DFT results

hexagonal TlLaO3 (P63cm) | HSE06 | calculated energy band gap: 2.4 eV
Pt2SbTe3 (P-3m1) | LDA | calculated energy band gap: 0.0 eV
triclinic PdGa5Al3O14 (P1) | r2SCAN | bulk modulus B0: 229 GPa
trigonal Pd8InB (P-31m) | r2SCAN | enthalpy of formation: -0.3 eV/atom